First-principles data

Task: estimate the GGA-PBE result for Au1 Ga1 H2 O4 (No. 6).
Answer: mean distance from the Ga site to its 7 nearest neighbours 2.117 Å